Calculated properties

| crystal | case | method | remark | reaction energy of the conversion [eV] |
|---|---|---|---|---|
| a-HfO2 surface, no adsorbates | reaction Hf* + TaCl5(g) → [1 Ta in Hf's place, with 1 Cl adsorbed]* + HfCl4(g) at a top Hf atom (originally bonded to 5 O), 1.19 nm² cell | HSE06-D3(BJ)//r2SCAN+rVV10 | not checked against measurements; one patch of a glass that a learned potential made | -1.29 |
| clean (010)-oriented β-Ga2O3 slab | reaction Ga* + SiCl4(g) → [1 Si in Ga's place, with 1 Cl adsorbed]* + GaCl3(g) at a top Ga atom (originally bonded to 3 O), 1.37 nm² cell | rev-vdW-DF2//r2SCAN+rVV10 | not checked against measurements; the surface is metastable, as it has a lower form | -2.87 |
| clean In2O3(111), bixbyite (D5_3) structure | reaction In* + MoF6(g) → [1 Mo in In's place, with 3 F adsorbed]* + InF3(g) at a top In atom (originally bonded to 5 O), 1.78 nm² cell | ωB97M-V//r2SCAN+rVV10 | not checked against measurements | -1.43 |
| a-Al2O3 surface, no adsorbates | reaction Al* + HfCl4(g) → [1 Hf in Al's place, with 1 Cl adsorbed]* + AlCl3(g) at a top Al atom (originally bonded to 3 O), 1.11 nm² cell | ωB97M-V//r2SCAN+rVV10 | not checked against measurements; one patch of a glass that a learned potential made | -0.10 |
| bare anatase TiO2(101) | reaction Ti* + SiF4(g) → [1 Si in Ti's place]* + TiF4(g) at a top Ti atom (originally bonded to 5 O), 1.55 nm² cell | r2SCAN+rVV10 | not checked against measurements | 1.32 |